- Ge2SiC (#160), (11-20) surface plane, 8.8 Å thick film: DFT (PBE) (remark: doubtful: it includes the strain energy of another functional's geometry) surface energy γ 0.8 J m-2
- Sc3BSn (#221): HSE03 theoretical VBM–CBM gap 0.0 eV
- Th2Ga (I4/mcm): LDA (VWN) DOS within ~0.2 eV of E_F 0.987 states/eV per atom
- low cristobalite (silica), (101) surface plane, 8.0 Å thick film: DFT (PBE) theoretical VBM–CBM gap 5.6 eV [lab value: bulk SiO2 (quartz, P3121): band gap = 9.0 eV (approximate)]
- ordered CuIn0.5Ga0.5O2 (#12), neutral V_Ga, 32-atom supercell: r2SCAN meta-GGA (remark: doubtful) theoretical largest energy gap near the Fermi level 1.065 eV
- ordered Cs0.5Rb0.5I, (11-20)-oriented slab, ~11 Å slab cut parallel to {110} of the cubic parent structure, with K occupying the outermost Rb sites: DFT (PBE) EA 1.8 eV
- NbWC (P3m1), (11-20) surface, 4.6 Å film: DFT-LDA work function φ 3.6 eV
- AlInO3 (#194), (10-10) surface plane, 5.6 Å thick film: optB88-vdW (remark: doubtful: it includes the strain energy of another functional's geometry) surface energy γ 1.1 J m-2
- β-silicon nitride, (0001) surface plane, 5.9 Å thick film: DFT-LDA EA 4.1 eV [lab value: Si3N4 (amorphous): electron affinity = 2.1 eV]
- InGaSSe, sheet: DFT (PBEsol) EA 4.5 eV
- PtAl (#123), (110) surface plane, 9.1 Å thick film: DFT (PBEsol) work function φ 5.0 eV
- GdFe2Sb2 (#139), (101) surface plane, 7.5 Å thick film: DFT (PBE) mean nearest-neighbour (NN) spacing 2.546 Å, film thickness measured between the outermost atomic centers 7.069 Å, closest atom–atom distance 2.482 Å